Computed values

CuFe(PO4)2 (space group P21/m) by r2SCAN+U -> average atomic basin volume of copper from Bader analysis 10.2 Å³, average atomic basin volume of iron from Bader analysis 8.0 Å³, average atomic basin volume of phosphorus from Bader analysis 2.8 Å³, average atomic basin volume of oxygen from Bader analysis 14.9 Å³
TiOs3Be8 (space group P3m1) by r2SCAN meta-GGA -> average atomic basin volume of titanium from Bader analysis 8.8 Å³, average atomic basin volume of osmium from Bader analysis 25.9 Å³, average atomic basin volume of beryllium from Bader analysis 2.5 Å³
AgAuS2 (space group P21/c) by r2SCAN meta-GGA -> average atomic basin volume of silver from Bader analysis 20.4 Å³, average atomic basin volume of gold from Bader analysis 20.5 Å³, average atomic basin volume of sulfur from Bader analysis 21.0 Å³
Zr3Tc2Au (space group P4/mmm) by r2SCAN meta-GGA -> average atomic basin volume of zirconium from Bader analysis 13.9 Å³, average atomic basin volume of technetium from Bader analysis 22.2 Å³, average atomic basin volume of gold from Bader analysis 24.6 Å³